DFT results

Compound & Symmetry & Case & Functional & Remark & Result & experimental value \\
\hline
GaSb & I-4m2 & - & PET-MAD-S 1.6 (machine-learned potential) & - & formation enthalpy 0.06 eV per atom & GaSb (F-43m): formation enthalpy -41.86 kJ/mol (298 K) \\
GaBi & - & film, in (110) orientation,, about 13 Å thick & SCAN & doubtful & density of states N(E) averaged over approximately E$_F$ ± 0.2 eV 0.051 states/eV per atom & - \\
TaTiPN & #119 & - & r2SCAN+rVV10 & - & density of states N(E) averaged over approximately E$_F$ ± 0.4 eV 0.606 states/eV per atom & - \\
Hg3Zn5S8 & Pm & - & PET-OMat-S (machine-learned potential) & - & formation enthalpy -0.53 eV per atom & - \\